| crystal | space group | functional | result |
|---|---|---|---|
| Co8FeS8 | Fm-3m | r2SCAN | average Bader charge of Co 0.50 e; average Bader charge of Fe 0.78 e; average Bader charge of S -0.59 e |
| TiCoPt | Cmcm | r2SCAN | average Bader charge of Ti 1.49 e; average Bader charge of Co -0.21 e; average Bader charge of Pt -1.28 e |
| CaY2Mg | P4mm | r2SCAN | average Bader charge of Ca 1.13 e; average Bader charge of Mg -1.12 e |
| MgCuAs | P63mc | r2SCAN | average Bader charge of Mg 1.65 e; average Bader charge of Cu -0.23 e; average Bader charge of As -1.42 e |
| Y3ScCu2 | Pmc21 | r2SCAN | average Bader charge of Y 1.13 e; average Bader charge of Sc 1.16 e; average Bader charge of Cu -2.27 e |
| Y5Rh5Ga | Cmcm | r2SCAN | average Bader charge of Y 1.61 e; average Bader charge of Rh -1.61 e; average Bader charge of Ga 0.01 e |
| ZrPdZnIn | F-43m | r2SCAN | average Bader charge of Zr 1.48 e; average Bader charge of Pd -1.19 e; average Bader charge of Zn -0.38 e; average Bader charge of In 0.09 e |
| Y4Ni3Ag | Pmm2 | r2SCAN | average Bader charge of Y 1.51 e; average Bader charge of Ni -1.51 e; average Bader charge of Ag -1.50 e |
| SrAu2Ge2 | P4/nmm | r2SCAN | average Bader charge of Sr 1.45 e; average Bader charge of Au -0.84 e; average Bader charge of Ge 0.11 e |
| Gd3TaO7 | Cmcm | r2SCAN | average Bader charge of Gd 2.18 e; average Bader charge of Ta 3.02 e; average Bader charge of O -1.37 e |
| Ti5Pd3 | P4/mmm | r2SCAN | average Bader charge of Pd -1.30 e |
| VSiTe3 | P-1 | r2SCAN+rVV10 | average Bader charge of V 1.17 e; average Bader charge of Si 0.67 e; average Bader charge of Te -0.61 e |
| Ca3Hf2ZrP6 | C2/m | r2SCAN | average Bader charge of Ca 1.42 e; average Bader charge of Hf 1.98 e; average Bader charge of Zr 1.93 e; average Bader charge of P -1.69 e |
| Sr2Ag2USe5 | C2/m | r2SCAN+rVV10 | average Bader charge of Ag 0.26 e; average Bader charge of Sr 1.53 e; average Bader charge of U 1.94 e; average Bader charge of Se -1.10 e |
| Y2Rh5Zn2Ga | P4/mbm | r2SCAN | average Bader charge of Y 1.72 e; average Bader charge of Rh -0.80 e; average Bader charge of Zn 0.07 e; average Bader charge of Ga 0.41 e |
| Pt2Ag3Au4 | C2/m | r2SCAN | average Bader charge of Pt -0.21 e; average Bader charge of Ag 0.28 e; average Bader charge of Au -0.10 e |
| Ba2CuF6 | I4/mmm | r2SCAN | average Bader charge of Ba 1.73 e; average Bader charge of Cu 1.38 e; average Bader charge of F -0.81 e |
| CaNi2RuGa4 | R-3m | r2SCAN | average Bader charge of Ca 1.37 e; average Bader charge of Ni -0.43 e; average Bader charge of Ru -0.67 e; average Bader charge of Ga 0.04 e |
| LaIr4Ge2 | P42/mnm | r2SCAN | average Bader charge of La 1.61 e; average Bader charge of Ir -0.54 e; average Bader charge of Ge 0.26 e |
| Sn2BiSb2 | R-3m | r2SCAN+rVV10 | average Bader charge of Sn 0.19 e; average Bader charge of Bi 0.27 e; average Bader charge of Sb -0.33 e |
| K2PbUO6 | Fm-3m | r2SCAN | average Bader charge of K 0.86 e; average Bader charge of Pb 2.17 e; average Bader charge of U 2.99 e; average Bader charge of O -1.15 e |
| BaMoN3 | C2/m | r2SCAN | average Bader charge of Ba 1.51 e; average Bader charge of Mo 2.19 e; average Bader charge of N -1.23 e |
| Sc4CoIr | C2/c | r2SCAN | average Bader charge of Sc 1.36 e; average Bader charge of Co -2.23 e; average Bader charge of Ir -3.21 e |
| Ca2Pt3Sn5 | Cmc21 | r2SCAN | average Bader charge of Ca 1.39 e; average Bader charge of Pt -1.47 e; average Bader charge of Sn 0.32 e |